DFT results

1. C11b Cr2Al, +2% [110] uniaxial strain: GGA-PBEsol (remark: without LO-TO splitting) top zone-centre optical mode 397 cm-1
2. Sb2O3 (Pccn), +4.5% biaxial strain in the (001) plane: HSE06@PBE calculated direct band gap 3.232 eV; vs measured: unstrained Sb2O3 (orthorhombic, Pccn): optical gap 3.3 eV
3. YGaAlN3 (No. 8), -1.5% [100] uniaxial strain: mBJ directionally averaged hole effective mass (harmonic mean) 1.293 m_e
4. Cu4In7Sn (P-43m), on the lattice of Au4In7Sn: GGA-PBE calculated E_g 0.0 eV
5. ordered In0.5Al0.25Ga0.25As (No. 6): GGA-PBEsol unit-cell parameter a 7.166 Å, b lattice parameter 4.142 Å, lattice parameter c 20.45 Å, crystal density 5.139 g/cm3, average nearest-neighbor distance ⟨d_NN⟩ 2.495 Å, β (conventional cell) 90.00 degrees
6. rhombohedral molybdenum disulfide, P = 2 GPa: GW (G0W0@PBEsol) calculated E_g 1.0 eV
7. HfPtS2Se2 (No. 10): r2SCAN meta-GGA directionally averaged hole effective mass (harmonic mean) 0.516 m_e
8. WCrGa8 (C2/m): GGA-PBE crystal density 8.306 g/cm3, average nearest-neighbor distance ⟨d_NN⟩ 2.674 Å, unit-cell parameter a 9.418 Å, b lattice parameter 3.679 Å, lattice parameter c 9.187 Å, β (conventional cell) 94.57 degrees